{"compound": "ThAsS", "space_group": "P4/nmm, #129", "method": "DFT-LDA", "formation energy [eV/atom]": -1.7}